Computed values

compound & case & functional & remark & cell spin magnetic moment [μ_B] & largest local magnetic moment (spin contribution) [μ_B] \\
\hline
GST124 & V_{Ge}× defect in a sheet, simulation box of 28 atoms & r²SCAN & doubtful & 0.211 & 0.020 \\